| Crystal | System | Theory | Remark | Barrier to reach the tetragonal phase [meV per formula unit] |
|---|---|---|---|---|
| polar orthorhombic ZrO₂ (space group 29) with cation-site Ba at 9.38% and compensating O vacancies on 4.69% of the O sublattice | stress-free, one quasi-random Zr29Ba3O61 cell, uniform polarization reversal through the tetragonal structure | HSE06 on r2SCAN+rVV10 geometries | not checked against measurements; the polar phase is strongly distorted; the tetragonal structure is distorted; the reversed state isn't stable | 5.7 |
| polar orthorhombic (Pca21) ZrO2 with Mg on 3.12% of the cation sites and compensating vacancies on 1.56% of the O sites | (111) film at +3% biaxial strain, one quasi-random Zr31MgO63 cell, uniform polarization reversal through the tetragonal structure | r2SCAN+rVV10 | not checked against measurements; the polar phase is strongly distorted; the tetragonal structure is distorted; the reversed state isn't stable | 12.5 |